{"compound": "B2 LaZn(110) slab", "system": "film 10.6 angstroms in thickness", "method": "GGA-PBE", "electronic DOS in a window of about ±0.2 eV centered on the Fermi energy [states/eV per atom]": 1.040}